[rev-vdW-DF2] MoCl3 adsorbed on Mo/N-terminated β-Mo2N(001) (remark: some starts fell apart, so it may be short-lived): nearest-neighbour distance from adsorbate Mo to surface Mo = 2.31 angstrom, shortest Cl–Mo bond length between adsorbate and surface = 2.42 angstrom, longest Mo-Cl bond length in the adsorbate = 2.92 angstrom
[rev-vdW-DF2] MoH2Cp adsorbed on Mo(321): nearest-neighbour distance from adsorbate Mo to surface Mo = 2.51 angstrom, shortest C–Mo bond length between adsorbate and surface = 2.24 angstrom, shortest H–Mo bond length between adsorbate and surface = 1.89 angstrom, longest Mo-C bond length in the adsorbate = 2.49 angstrom, longest intra-adsorbate C-C bond length = 1.54 angstrom, longest Mo-H bond length in the adsorbate = 1.95 angstrom